First-principles data

- CoSe (cobalt monoselenide) (P-3m1): r2SCAN calculated density 5.23 g cm⁻³, energy above the convex hull of competing phases 67 meV per atom, crystal binding energy relative to isolated atoms 3.86 eV/atom [expt.: CoSe (NiAs type, P63/mmc): density = 7.65 g/cm³; CoSe (P63/mmc): cohesive energy = 721 kJ/mol, or 3.74 eV per atom (heats of formation)]